DFT results

[DFT (r2SCAN)] H at an interstitial site in amorphous In-Si oxide (In:Si = 14:1 at. ratio) (remark: a learned potential made the glass; not checked against measurements; the RPA puts such levels lower in energy): σ[ε(+1/-1)] across samples (lowest-energy site for each q, only the hydride for q = -1) = 0.14 eV